{"compound": "gas-phase reaction GaMe2I → GaMe2 + I", "method": "a collision-limit estimate on r²SCAN-D4//PBE0-D3(BJ)", "remark": "not checked against measurements", "log10(k∞,max/s⁻¹) at 200 °C": -19.4, "log10(k∞,max/s⁻¹) at 300 °C": -13.2, "log10(k∞,max/s⁻¹) at 400 °C": -8.8}
{"compound": "amorphous In-Ga-Zn oxide (In:Ga:Zn = 3:1:1)", "system": "Ga atom (bonded to 4 O; 3.21 Å from the defect) at an O vacancy (charge 0; the missing O was bonded to 2 In and 2 Zn; nearest metals In at 1.7 Å, Zn at 2.1 Å, In at 2.2 Å, Zn at 2.6 Å and Ga at 3.2 Å)", "method": "DFT (r2SCAN)", "remark": "not checked against measurements; a learned potential made the glass; with the core hole its sign may differ", "Ga 1s BE shift (initial state only) vs. mean Ga BE of the defect-free film [eV]": 0.19, "initial-state ΔBE(Ga 1s) vs. the same atom without the defect [eV]": 0.05}
{"compound": "α-cristobalite SiO2(101) surface with 4.9 single silanol groups per nm²", "system": "band of the O-H stretch of OH bonded to Si (one mode per cell) at the reacting site after the step O-H* + MoOCl4 → O-MoOCl3* + HCl, lateral cell size 1.6 nm²", "method": "DFT (PBEsol)", "remark": "not checked against measurements; the product may have lower forms", "infrared band strength per cell for out-of-plane polarisation [km/mol]": 8.7}
{"compound": "gas-phase reaction Mo(N(CH3)2)4 → MoH(N(CH3)2)3 + CH3NCH2", "method": "ωB97M(2)//PBE0-D3(BJ)", "remark": "the same calculation in ωB97M-V missed its lab check on main-group barriers; the saddle lies below the separated products; the products need a change of spin", "ΔH‡ at 298 K for one step [kJ mol⁻¹]": 115.4}
{"compound": "Al(CH3) on Mo(321)", "system": "simulation cell of 1.11 nm² in the surface plane", "method": "rev-vdW-DF2", "work function for an areal density of 10.8 adsorbates per nm² [eV]": 4.32, "average QTAIM (Bader) charge per adsorbate at 10.8 nm⁻² [e]": 0.37, "work function for an areal density of 11.7 adsorbates per nm² [eV]": 4.33, "average QTAIM (Bader) charge per adsorbate at 11.7 nm⁻² [e]": 0.35, "work function for an areal density of 12.6 adsorbates per nm² [eV]": 4.34, "average QTAIM (Bader) charge per adsorbate at 12.6 nm⁻² [e]": 0.36}
{"compound": "clean Si(001)-2x1", "system": "reaction SiH4(g) → SiH3* + H* (dissociative adsorption) at neighbouring atoms of two dimers in one row (bare Si and bare Si), 2.36 nm² slab cell", "method": "r²SCAN+rVV10", "remark": "not checked against measurements; a state with two lone dangling bonds may have a lower, spin-polarized form", "reaction energy relative to the separated reactants [eV]": -2.14}
{"compound": "clean Ge(111)-2×2 with adatoms", "system": "reaction SiH2Cl2(g) → SiHCl2* + H* (dissociative adsorption; SiHCl2 goes to the Ge rest atom and H to the Ge adatom) at an adatom and the nearest rest atom (bare Ge and bare Ge), 1.66 nm² cell", "method": "rev-vdW-DF2//r²SCAN+rVV10", "remark": "r2SCAN+rVV10 missed its lab check on barriers", "activation energy with respect to the adsorbed reactant [eV]": 0.67, "transition-state energy relative to the separated reactants [eV]": 0.30, "activation energy of the reverse reaction [eV]": 0.42, "energetic span of the reaction path (largest rise from any state to a later one) [eV]": 0.67}
{"compound": "bare (110) face of RuAl", "system": "C atom (in C2H5Zn; bonded to 2 H, C and Zn) of reacted ZnEt2 (split into C2H5Zn (on Ru) and C2H5 (on Ru)), coverage = 1.00/nm2", "method": "PBEsol ΔSCF on r²SCAN+rVV10 geometries", "remark": "its lab check passed, but had no case like this; other products may be lower", "binding energy of the C 1s photoemission line (zero at the Fermi level, calibrated using one measured line) [eV]": 283.33}
{"compound": "cubic CoSi2", "space_group": "Fm-3m, No. 225", "system": "free-standing (111) slab, 2.97 nm thick,, 29-layer slab, Si-terminated on both sides, outermost Si–Si interlayer spacing 1.53 Å before relaxation, transport along [1-21] at 300 K", "method": "DFT (r2SCAN)", "remark": "not checked against measurements", "ballistic-limit G/W [G₀/nm]": 28.3, "Sharvin conductance per unit cross section GSh/A [×10¹⁵ S/m²]": 0.740, "area-normalized ballistic conductance relative to bulk": 0.911, "fraction of bulk conductivity at the same constant scattering time": 0.763}
{"compound": "amorphous InGaZnO4 (a-InGaZnO4)", "system": "O atom (bonded to 1 In and 2 Zn; 3.22 Å from the defect) at an O vacancy holding one H (charge +1; as H on metal; the missing O was bonded to 1 In and 3 Zn; nearest metals Zn at 1.8 Å, Zn at 2.0 Å, In at 2.2 Å, Zn at 2.6 Å and Ga at 3.3 Å)", "method": "DFT (r2SCAN)", "remark": "not checked against measurements; a learned potential made the glass; without the cell's charged background, about 0.2 eV higher per unit of positive charge; with the core hole its sign may differ", "O 1s BE shift (initial state only) vs. mean O BE of the defect-free film [eV]": -0.48, "initial-state ΔBE(O 1s) vs. the same atom without the defect [eV]": 0.21}
{"compound": "reaction 3 MoF6(g) + 7 SiH3CH3(g) → Mo3Si(s) + 6 SiF3CH3(g) + 10 H2(g) + CH4(g)", "method": "ωB97M(2) with measured sublimation enthalpies and rev-vdW-DF2's formation energy of the solid", "remark": "the same calculation in ωB97M-V missed its lab check", "ΔH_rxn(298 K) [eV]": -27.73}
{"compound": "the reaction CH3C(CH3)NH* → CH3C(CH3)N* + H* on Al-terminated Al3Ta(110)", "method": "RPBE//rev-vdW-DF2", "remark": "not checked against measurements", "energy change of the surface reaction, each species adsorbed on its own [eV]": -0.08}
{"compound": "the gas-phase reaction HN(CH3)2 + SiH(OSiH3)3 → H2 + Si(OSiH3)3(N(CH3)2)", "system": "second reactant: a molecular model of a hydride; surface modeled: silica", "method": "PW6B95-D3(BJ)//ωB97X-D3(BJ)", "remark": "not checked against measurements", "singlet TS enthalpy relative to isolated reactants (T = 298 K) [kJ mol⁻¹]": 103.5}
{"compound": "ZnSe", "space_group": "F-43m", "system": "slip by 1/2[1-10] on (111), in the shuffle set, under 2% compressive biaxial strain in the plane", "method": "LDA on r²SCAN geometries", "remark": "not checked against measurements", "γ_usf with in-plane atomic positions held fixed and relaxation along the plane normal [mJ/m²]": 816}
{"compound": "one titanium atom on free-standing graphene with a six-atom hole (one ring) whose 6 rim atoms are replaced by nitrogen", "system": "relaxed adsorption geometry", "method": "r²SCAN+rVV10", "Bader charge on the Ti atom [e]": 1.52, "shortest titanium–nitrogen distance [Å]": 2.16}
{"compound": "AlB2-type BaGa2", "system": "cell and coordinates from the r²SCAN meta-GGA", "method": "DFT (r2SCAN)", "average Fermi velocity [×10⁵ m/s]": 4.59}